First-principles data

amorphous phase of InGaZnO4 (3 K/ps quench), O atom (bonded to 3 Ga; 3.71 Å from the defect) at an O vacancy holding one H (charge -1; as H on metal; the missing O was bonded to 1 In, 1 Ga and 2 Zn; nearest metals Ga at 1.7 Å, Zn at 1.9 Å, In at 2.4 Å, Zn at 2.5 Å and Ga at 3.5 Å) / HSE06 on r2SCAN geometries (remark: such values missed their lab check; a learned potential made the glass; it may ionize in a larger cell; metals trap two of the electrons, and in HSE06 such forms are almost never as stable as charge +1) / ¹⁷O QCC (C_Q) 4.34 MHz
hydroxylated β-Ga2O3(010) with a terminal-OH coverage of 5.8 per nm² and a bridging-OH coverage of 5.8 per nm², reaction O-H* + InCp → O-In* + CpH (first ligand exchange), 1.37 nm² supercell / HSE06-D3(BJ)//r2SCAN+rVV10 (remark: not checked against measurements) / reactant adsorption energy (negative if bound) -0.72 eV / E_rxn (separated products vs. separated reactants) -0.50 eV / reaction energy at the most stable site found, from separated reactants to separated products -0.56 eV / pre-desorption reaction energy, from separated reactants to adsorbed products -0.96 eV / E_des (product) 0.46 eV
fluorinated (-111) facet of m-HfO2 (θ_F = 18.3 nm⁻²), surface Hf atom (bonded to 3 O and 4 F; 2.2 Å below the surface's top heavy atom; one of 3 alike) / PBEsol ΔSCF on r2SCAN+rVV10 geometries (remark: its lab check passed, but had no case like this; the surface is metastable, as it has a lower form; less sure for a transition metal in a compound) / XPS chemical shift of Hf 4f7/2 from the substrate component 0.90 eV
OH-terminated amorphous SiO2 (4.1 OH nm⁻²), reaction FC6H4NH2 → C6H5FN* + H* (by N-H scission, opening one of the surface's Si-O bonds), surface cell area 1.45 nm² / rev-vdW-DF2//r2SCAN+rVV10 (remark: not checked against measurements; one patch of a glass that a learned potential made; the slab has a lower form) / E(adsorbed products) − E(separated reactants), with the surface annealed -0.31 eV
4H-SiC [P63mc], interstitial Cu / r2SCAN / Bader charge of the Cu atom in charge state +1 0.33 e
diamond cubic Si [Fd-3m], In on Si's site next to interstitial O, charge 0, Cs symmetry, local vibrational mode: the highest of 2, an asymmetric Si-O-Si stretch / PBEsol at r2SCAN's lattice / harmonic frequency calculated in the 64-atom host supercell with one k-point 1002 cm-1
amorphous Al2O3 on amorphous In3GaZn2O8, O atom (bonded to 3 Al at 1.74 to 1.79 Å; 2.3 Å from the defect's centre; 5.2 Å into the amorphous Al2O3 from the interface) at an O vacancy (charge 0; 4.2 Å into the amorphous Al2O3 from the interface) in a stack / r2SCAN ΔSCF on HSE06 geometries (remark: atoms' shifts narrowly missed their lab check; one small model of the interface; includes this model's interface dipole) / O 1s core-electron binding energy shift (ΔCEBE), zeroed at the interior average of the amorphous In3GaZn2O8 film without the defect 1.03 eV
interstitial H near the interface of SiO2 on Si0.5Ge0.5(001) strained to Si, 0.4 Å into the amorphous SiO2 from interface 1, bonded to 1 Si at charge +1, bonded to 1 Si at charge -1 / TASK (remark: one site in one model; shallow levels aren't counted; includes a wider rearrangement of the stack) / stable charge state at the VBM of Si0.5Ge0.5 1 e / stable charge state at the CBM of Si0.5Ge0.5 -1 e